Computed values

Sc3Pd2Ga3Si in P-62m was studied in PBEsol, where its formation energy equals -0.78 eV per atom.
Within SCAN+rVV10, K2BaMnBr6 in P-3m1 (remark: doubtful: it includes the strain energy of another functional's geometry) is found to have a formation energy of -1.96 eV per atom.
Within HSE06, Ba2RuGaO6 in Fm-3m (remark: not the ground state) is found to have a formation energy of -2.05 eV per atom.
Cu2TiSTe2 in C2/m was studied in r²SCAN+D3(BJ) (remark: doubtful: it includes the strain energy of another functional's geometry), where its formation energy equals -0.63 eV per atom.
Within AM05, Sc2AgZn in P4/mmm is found to have a formation energy of -0.33 eV per atom.
Sn2BiSbSe5 in R3m was studied in HSE06 (remark: doubtful: it includes the strain energy of another functional's geometry), where its formation energy equals -0.32 eV per atom.
AgGaSe2 in P-4m2 was studied in PET-OMAD-S (machine-learned potential), where its formation energy equals -0.38 eV per atom. In experiments on AgGaSe2 (I-42d), the formation enthalpy is -239.4 kJ/mol (298 K, EMF).
AgCu3Pt2 in P3m1 was studied in HSE06 (remark: doubtful: it includes the strain energy of another functional's geometry), where its formation energy equals -0.12 eV per atom.